DFT results

| Compound | Space group | Case | Method | Remark | Result |
|---|---|---|---|---|---|
| SrGeWO6 | P312 | at 300 K | r2SCAN | - | lattice thermal conductivity along the a axis 4.7 W/(m·K); κL,b 4.7 W/(m·K); lattice thermal conductivity κl in the c direction 3.0 W/(m·K) |
| ZrP2Se6 | R3 | temp. 600 K | r2SCAN+rVV10 | - | lattice thermal conductivity along the a axis 1.4 W/(m·K); κL,b 1.4 W/(m·K); lattice thermal conductivity κl in the c direction 0.43 W/(m·K) |
| ErCrO3 (erbium chromite) | Pnma | temp. 600 K | r2SCAN+U | - | lattice thermal conductivity along the a axis 4.7 W/(m·K); κL,b 4.0 W/(m·K); lattice thermal conductivity κl in the c direction 4.2 W/(m·K) |
| BaGeSiS4 | P21/m | temp. 300 K | r2SCAN+rVV10 | - | lattice component of thermal conductivity (κl) 2.0 W/(m·K); isotope-pure lattice thermal conductivity (LTC) 2.0 W/(m·K); phonon thermal conductivity for a grain size of 100 nm 1.4 W/(m·K); lattice heat diffusivity 1.4 mm²/s; heat capacity at constant volume (Cv) 1.44 MJ/(m³ K); heat-capacity-weighted phonon–phonon linewidth in per cent of frequency 2.9 |
| Sr2SnO4 (strontium orthostannate) | P42/ncm | temp. 300 K | r2SCAN | - | lattice component of thermal conductivity (κl) 2.4 W/(m·K); isotope-pure lattice thermal conductivity (LTC) 2.4 W/(m·K); phonon thermal conductivity for a grain size of 100 nm 2.1 W/(m·K); lattice heat diffusivity 1.0 mm²/s; heat capacity at constant volume (Cv) 2.32 MJ/(m³ K); heat-capacity-weighted phonon–phonon linewidth in per cent of frequency 4.2 |
| CuPdP2O7 | C2/c | temp. 600 K | r2SCAN | - | lattice thermal conductivity along the a axis 3.0 W/(m·K); κL,b 1.8 W/(m·K); lattice thermal conductivity κl in the c direction 2.4 W/(m·K) |
| K2LiAlP2 | Ibam | temp. 300 K | r2SCAN | - | lattice component of thermal conductivity (κl) 4.0 W/(m·K); isotope-pure lattice thermal conductivity (LTC) 4.1 W/(m·K); phonon thermal conductivity for a grain size of 100 nm 3.0 W/(m·K); lattice heat diffusivity 2.5 mm²/s; heat capacity at constant volume (Cv) 1.62 MJ/(m³ K); heat-capacity-weighted phonon–phonon linewidth in per cent of frequency 1.5 |
| RbBe2P3O10 | C2/c | temp. 600 K | r2SCAN | - | lattice thermal conductivity along the a axis 2.1 W/(m·K); κL,b 1.5 W/(m·K); lattice thermal conductivity κl in the c direction 1.3 W/(m·K) |
| K3FeO3 | C2/m | temp. 300 K | r2SCAN+U | - | lattice component of thermal conductivity (κl) 1.3 W/(m·K); isotope-pure lattice thermal conductivity (LTC) 1.3 W/(m·K); phonon thermal conductivity for a grain size of 100 nm 1.2 W/(m·K); lattice heat diffusivity 0.65 mm²/s; heat capacity at constant volume (Cv) 2.02 MJ/(m³ K); heat-capacity-weighted phonon–phonon linewidth in per cent of frequency 6.8 |
| SrGaSbO | P63mc | at 600 K | r2SCAN | - | lattice thermal conductivity along the a axis 4.0 W/(m·K); κL,b 4.0 W/(m·K); lattice thermal conductivity κl in the c direction 1.5 W/(m·K) |
| double perovskite Sr2NdBiO6 | - | temp. 300 K | r2SCAN | - | lattice component of thermal conductivity (κl) 2.5 W/(m·K); isotope-pure lattice thermal conductivity (LTC) 2.5 W/(m·K); phonon thermal conductivity for a grain size of 100 nm 1.9 W/(m·K); lattice heat diffusivity 1.1 mm²/s; heat capacity at constant volume (Cv) 2.24 MJ/(m³ K); heat-capacity-weighted phonon–phonon linewidth in per cent of frequency 3.7 |
| Sr2HoNbO6 | P21/c | at 600 K | r2SCAN | - | lattice component of thermal conductivity (κl) 1.7 W/(m·K); isotope-pure lattice thermal conductivity (LTC) 1.7 W/(m·K); phonon thermal conductivity for a grain size of 100 nm 1.5 W/(m·K); lattice heat diffusivity 0.60 mm²/s; heat capacity at constant volume (Cv) 2.80 MJ/(m³ K); heat-capacity-weighted phonon–phonon linewidth in per cent of frequency 7.8 |
| In2GeSe | I-42d | temp. 600 K | r2SCAN+rVV10 | - | lattice component of thermal conductivity (κl) 2.8 W/(m·K); isotope-pure lattice thermal conductivity (LTC) 2.8 W/(m·K); phonon thermal conductivity for a grain size of 100 nm 1.7 W/(m·K); lattice heat diffusivity 2.0 mm²/s; heat capacity at constant volume (Cv) 1.40 MJ/(m³ K); heat-capacity-weighted phonon–phonon linewidth in per cent of frequency 3.9 |
| Mn5Ge3 | P63/mcm | temp. 600 K | r2SCAN | metallic, and in good metals electrons carry most of the heat; by PBEsol, their part is 7.7 W/(m K) at 300 K; the lattice part leaves out scattering by electrons, so may be too high | lattice component of thermal conductivity (κl) 2.8 W/(m·K); isotope-pure lattice thermal conductivity (LTC) 2.8 W/(m·K); phonon thermal conductivity for a grain size of 100 nm 2.5 W/(m·K); lattice heat diffusivity 0.95 mm²/s; heat capacity at constant volume (Cv) 2.90 MJ/(m³ K); heat-capacity-weighted phonon–phonon linewidth in per cent of frequency 2.9 |
| CaCuGe2O6 | P21/c | temp. 300 K | r2SCAN | - | lattice thermal conductivity along the a axis 3.3 W/(m·K); κL,b 3.1 W/(m·K); lattice thermal conductivity κl in the c direction 4.2 W/(m·K) |
| BaTb2ZnO5 | Pnma | temp. 300 K | r2SCAN | - | lattice thermal conductivity along the a axis 3.2 W/(m·K); κL,b 4.2 W/(m·K); lattice thermal conductivity κl in the c direction 3.5 W/(m·K) |
| VSbO4 (vanadium antimonate) | P21/c | temp. 300 K | r2SCAN | - | lattice component of thermal conductivity (κl) 29 W/(m·K); isotope-pure lattice thermal conductivity (LTC) 29 W/(m·K); phonon thermal conductivity for a grain size of 100 nm 15 W/(m·K); lattice heat diffusivity 11 mm²/s; heat capacity at constant volume (Cv) 2.74 MJ/(m³ K); heat-capacity-weighted phonon–phonon linewidth in per cent of frequency 0.77 |
| SrCaAs2 | P-62m | temp. 300 K | r2SCAN+rVV10 | - | lattice thermal conductivity along the a axis 4.2 W/(m·K); κL,b 4.2 W/(m·K); lattice thermal conductivity κl in the c direction 4.2 W/(m·K) |
| Ca4Ta2O9 | P-3c1 | temp. 600 K | r2SCAN | - | lattice component of thermal conductivity (κl) 2.7 W/(m·K); isotope-pure lattice thermal conductivity (LTC) 2.7 W/(m·K); phonon thermal conductivity for a grain size of 100 nm 2.2 W/(m·K); lattice heat diffusivity 0.93 mm²/s; heat capacity at constant volume (Cv) 2.87 MJ/(m³ K); heat-capacity-weighted phonon–phonon linewidth in per cent of frequency 4.5 |
| MoSeS (molybdenum sulfide selenide) | P-3m1 | temp. 600 K | r2SCAN+rVV10 | - | lattice component of thermal conductivity (κl) 22 W/(m·K); isotope-pure lattice thermal conductivity (LTC) 23 W/(m·K); phonon thermal conductivity for a grain size of 100 nm 13 W/(m·K); lattice heat diffusivity 11 mm²/s; heat capacity at constant volume (Cv) 2.07 MJ/(m³ K); heat-capacity-weighted phonon–phonon linewidth in per cent of frequency 0.53 |
| Sc3BO6 | Cmc21 | at 600 K | r2SCAN | - | lattice thermal conductivity along the a axis 3.4 W/(m·K); κL,b 2.4 W/(m·K); lattice thermal conductivity κl in the c direction 4.4 W/(m·K) |
| Ba2WMoO8 | I-4 | temp. 600 K | r2SCAN | - | lattice thermal conductivity along the a axis 1.3 W/(m·K); κL,b 1.3 W/(m·K); lattice thermal conductivity κl in the c direction 1.2 W/(m·K) |
| alpha-P3N5 | C2/c | at 600 K | r2SCAN | - | lattice thermal conductivity along the a axis 6.0 W/(m·K); κL,b 3.8 W/(m·K); lattice thermal conductivity κl in the c direction 5.5 W/(m·K) |
| ZnNiCoF6 | P-31c | temp. 300 K | r2SCAN+U | - | lattice thermal conductivity along the a axis 7.6 W/(m·K); κL,b 7.6 W/(m·K); lattice thermal conductivity κl in the c direction 7.1 W/(m·K) |